[r2SCAN with spin–orbit coupling] Na6WP4 (space group P63mc): valence-band spin-splitting energy = 0.00 meV, spin-splitting energy ΔE (CB) = 0.00 meV
[r2SCAN with spin–orbit coupling] Ga2AtBr (space group C2/m): valence-band spin-splitting energy = 0.00 meV, coefficient α of the SOC-induced valence-band spin splitting = 0.00 eV Å, spin-splitting energy ΔE (CB) = 0.00 meV, conduction-band spin-splitting coefficient α = 0.00 eV Å
[r2SCAN with spin–orbit coupling] AuNb(PO4)2 (space group C2/m): valence-band spin-splitting energy = 0.00 meV, coefficient α of the SOC-induced valence-band spin splitting = 0.00 eV Å, spin-splitting energy ΔE (CB) = 0.00 meV, conduction-band spin-splitting coefficient α = 0.00 eV Å
[r2SCAN with spin–orbit coupling] RbThSe2Cl (space group P21/m): valence-band spin-splitting energy = 0.00 meV, coefficient α of the SOC-induced valence-band spin splitting = 0.00 eV Å, spin-splitting energy ΔE (CB) = 0.00 meV, conduction-band spin-splitting coefficient α = 0.00 eV Å